Calculations on Ba<sub>2</sub>Sc<sub>4</sub>Pt<sub>3</sub>Sb<sub>4</sub>S<sub>2</sub> (space group P-4m2) with r2SCAN yield a volume of 25.0 Å³ per atom.
Calculations on the (0001) surface of YNb4S8 (space group P63/mmc) with r2SCAN yield a surface energy of 0.81 J/m².
When WB (Cmcm) is measured, the density is 16 g/cm³ (β). Calculations on beta-WB (space group Cmcm) with PBEsol yield a density of 15.75 g/cm³ and a states at Fermi level of 0.41 per eV per atom.
Calculations on FeIrTa<sub>2</sub>O<sub>8</sub> (space group Imm2) with r2SCAN+U yield a density of 9.07 g/cm³.